Computed values

According to r²SCAN-D4//ωB97X-D3(BJ), gaseous Mo(CO)(N2) (name: carbonyl(dinitrogen)molybdenum) (remark: a ground state's spin is unsure) has an electronic energy difference (triplet minus quintet) of 0.19 eV.

At the B2GP-PLYP-D3(BJ)//ωB97X-D3(BJ) level, gaseous ReO⁺ (quintet, cation of: rhenium monoxide) (remark: a ground state's spin is unsure) shows an electronic energy difference (triplet minus quintet) of -0.37 eV.